Calculated properties

HgSe4Zn3 in Pmn2_1, (010)-oriented surface, terminated by HgZnSe over Se / r2SCAN+rVV10 / isotropic surface stress f (tensile positive) 0.3 N/m
Cr6Ge6Sc in Amm2, (100)-oriented surface, terminated by a half-occupied layer of Ge over Ge / r²SCAN / isotropic surface stress f (tensile positive) 0.7 N/m
CdSe2Zn in I-42d, substitutional Eu impurity at the Cd site (EuCd), in the growth that favours it most / r2SCAN+rVV10 with HSE06 band edges / ΔEf(q = +1) with the Fermi energy at the VBM 0.66 eV / ΔEf(q = 0) with the Fermi energy at the VBM 1.28 eV
AgCuGeHgS4 in I-4 / r²SCAN / minimum germanium–sulfur bond distance d_min 2.25 Å / minimum copper–sulfur bond distance d_min 2.29 Å / minimum silver–sulfur bond distance d_min 2.53 Å / minimum mercury–sulfur bond distance d_min 2.59 Å
AgCuIn2S4 in I-4, neutral vacancy on the Ag sublattice (VAg), Ag-rich / r²SCAN / energy of formation 0.62 eV
Mg4ZnSe5 in R3m, Mg on Zn's site, in the growth that favours it most / r2SCAN+rVV10 with HSE06 band edges / formation energy for EF in the middle of the band gap -0.09 eV
Al3Ge2O14SbSr3 in P321, vacancy on the Al sublattice (VAl) / r2SCAN with HSE06 band edges / emission FWHM at 300 K for electron capture in charge state -2 0.75 eV
Cu2SiTe3 in Cc, substitutional N impurity at the Te site (NTe), site 4a at 0.38 0.08 0.13, in the growth that favours it most / r2SCAN+rVV10 with HSE06 band edges / ΔEf(q = 0) with the Fermi energy at the VBM 3.12 eV / ΔEf(q = -1) with the Fermi energy at the VBM 3.15 eV
CdCu2S2SnTe2 in Fmm2, substitutional N impurity at the S site (NS) / r2SCAN+rVV10 with HSE06 band edges / (0/-) thermodynamic transition level above the valence band edge 0.03 eV / (0/-) thermodynamic transition level below the conduction band edge 0.53 eV
monoclinic Ga2O3, S–Ti complex (SO–TiGa) / HSE / binding energy (EF = Ev + Eg/2, positive = bound) -0.32 eV / binding energy (n-type limit, EF = Ec, positive = bound) -0.18 eV / binding energy (neutral defects, positive = bound) -0.18 eV
PdSc in Pm-3m, (111)-oriented surface, terminated by a half-occupied layer of Pd over Sc / r²SCAN / isotropic surface stress f (tensile positive) 1.7 N/m
hexagonal MoSi2, H interstitial (H_{i}) / r2SCAN with HSE06 band edges / (+/0) thermodynamic transition level above the valence band edge 0.54 eV / (+/0) thermodynamic transition level below the conduction band edge 0.00 eV
Ag2GaMg in Fm-3m, (110)-oriented surface, terminated by Ag2GaMg over Ag2GaMg / r²SCAN / outward relaxation of surface Mg atoms relative to the slab center 0.14 Å / outward relaxation of surface Ag atoms relative to the slab center 0.03 Å / outward relaxation of surface Ga atoms relative to the slab center 0.06 Å
auricupride (AuCu3), isolated Zr solute atom / r²SCAN (remark: it replaces Cu; with a chemical potential of -0.03 eV for the replaced atom) / solution energy relative to the elemental solute 0.10 eV
BrF3RbSb in P-1, Br self-interstitial (Br_{i}) / r2SCAN with HSE06 band edges / (+/0) thermodynamic transition level above the valence band edge 1.43 eV / (+/0) thermodynamic transition level below the conduction band edge 3.35 eV / (0/-) thermodynamic transition level above the valence band edge 1.63 eV / (0/-) thermodynamic transition level below the conduction band edge 3.14 eV
BiS2 in C2/m, (010)-oriented surface, terminated by BiS2 over BiS2 / r2SCAN+rVV10 / energy of occupied surface states above the valence band maximum 0.13 eV / isotropic surface stress f (tensile positive) 0.0 N/m
CaO6RhSr3 in R-3c, (10-11)-oriented surface, terminated by Sr over O, from the bulk band edges / r²SCAN / E_vac − E_CBM 3.07 eV
AuInZr in F-43m, substitutional Ge impurity at the In site (GeIn), in the growth that favours it most / r2SCAN with HSE06 band edges / ΔEf(q = +1) with the Fermi energy at the VBM 0.04 eV / ΔEf(q = 0) with the Fermi energy at the VBM 0.71 eV
IrZr2 in I4/mcm, (101)-oriented surface, terminated by Zr over Ir / r²SCAN / outward relaxation of surface Zr atoms relative to the slab center -0.08 Å
F8Sc2Sr in C2/m, Sc self-interstitial (Sc_{i}) / r2SCAN with HSE06 band edges / (3+/2+) thermodynamic transition level above the valence band edge 5.99 eV / (3+/2+) thermodynamic transition level below the conduction band edge 2.11 eV / (2+/+) thermodynamic transition level above the valence band edge 6.93 eV / (2+/+) thermodynamic transition level below the conduction band edge 1.17 eV / (+/0) thermodynamic transition level above the valence band edge 7.13 eV / (+/0) thermodynamic transition level below the conduction band edge 0.97 eV
4H-CSi, Ag_{i} diffusion, singly positive / RPA+ on r2SCAN's orbitals (remark: this method missed its lab check) / migration energy within the (0 0 1) plane 0.53 eV
OSi14Sr13 in C2/m, (001)-oriented surface, terminated by a half-occupied layer of SrO over Si / r²SCAN / work function 2.80 eV
Cu2InGaTe2Se2 in C2, Mg on In's site / HSE / (0/-) thermodynamic transition level above the valence band edge 0.03 eV / (0/-) thermodynamic transition level below the conduction band edge 0.94 eV
Al3Ti in I4/mmm / r²SCAN / cell volume per atom 15.6 A^3/atom
Ba8In8O19 in Cm, vacancy on the Ba sublattice (VBa), site 4b at 0.02 0.36 0.99 / HSE / (0/2-) thermodynamic transition level above the valence band edge 1.20 eV / (0/2-) thermodynamic transition level below the conduction band edge 1.31 eV
2H-AlN, Li–Li complex (LiAl–LiAl) / HSE (remark: the host may rearrange around Li_Al–Li_Al(0); Li_Al–Li_Al can rearrange into a lower defect) / net spin magnetic moment ms at defect charge 0 0 μ_B
C14H8Cu2N6O in C2/c, C vacancy, site 8f at 0.05 0.29 0.44 / r2SCAN+rVV10 with HSE06 band edges (remark: further charges may be stable) / number of unpaired spins in charge state 0 0.00 / number of unpaired spins in charge state -1 1
C2SiV5 in I4/mcm, isolated Sr solute atom / r²SCAN (remark: it replaces V; with a chemical potential of -0.33 eV for the replaced atom) / solution energy relative to the elemental solute 6.44 eV
Ca4H2O5 in P-3m1 / r2SCAN+rVV10 / minimum oxygen–hydrogen bond distance d_min 0.96 Å / minimum calcium–oxygen bond distance d_min 2.31 Å
C4H8Cl2NpO3 in C2/c, (11-1)-oriented surface, terminated by Cl (out of HCl) over H, H (out of HCl) and H, from the bulk band edges / HSE / IP 8.52 eV
N3Sr2V in C2/c, substitutional C impurity at the N site (C_{N}), site 4e at 0 0.55 0.25, in the growth that favours it most / r2SCAN with HSE06 band edges (remark: further charges may be stable) / formation energy for EF in the middle of the band gap 1.21 eV
wurtzite GaP in P6_3mc, (11-20)-oriented surface, terminated by GaP over GaP / r²SCAN / γ_surf 0.80 J/m² [observed: GaP (zinc-blende, F-43m): surface energy = 1.9 J/m² ((110) face)]